Computed values

We ran r2SCAN+rVV10 on H2O adsorbed on a full inhibitor layer of ethanol (bound by EtOH → C2H5O* + ½ H2; 4.7 per nm²) on bare Cu(111) (1.48 nm² cell) (remark: includes a rearrangement of the surface) and found that its dipole moment change per cell upon adsorption (positive end outward = positive) is -0.13 e Å, its work-function shift on adsorption is 0.16 eV, its ZPVE contribution to the adsorption energy is 0.10 eV and its entropy change on adsorption (harmonic approximation, 250 °C, 1 bar) is -161 J/(mol K).